Computed values

Calculations on orthorhombic HfPd3Pt4 in Immm with r2SCAN yield a Bader volume averaged over Hf sites of 11.6 Å^3, a Bader volume averaged over Pd sites of 15.0 Å^3 and a Bader volume averaged over Pt sites of 16.9 Å^3.
With r2SCAN, we obtain for hexagonal Y10NiCd3 in P6_3/mmc an average Bader charge of Ni of -2.89 e and an average Bader charge of Cd of -2.07 e.